Simulation summary

[r2SCAN meta-GGA] CaNi4SbAs2 (#123): formation energy per atom = -0.46 eV atom⁻¹
[r2SCAN+rVV10] Y5Sb4As (I4/mmm): formation energy per atom = -1.47 eV atom⁻¹
[r2SCAN meta-GGA] Mg3VH7 (#194): formation energy per atom = -0.18 eV atom⁻¹
[r2SCAN meta-GGA] ScAu5 (Cmmm): formation energy per atom = -0.41 eV atom⁻¹